Computed values

According to r²SCAN+D3(BJ), neutral interstitial K in K1 Na1 Pd1 S2 (#36) (supercell size: 50 atoms) has a computed widest gap near the Fermi level of 1.365 eV and a computed gap between filled and empty levels of 0.000 eV.
According to HSE06+D3(BJ), an I substitutional on Te in Sb2 Te1 Zn1 (#160) (1-in-7 replacement) has a computed widest gap near the Fermi level of 0.309 eV and a computed gap between filled and empty levels of 0.000 eV.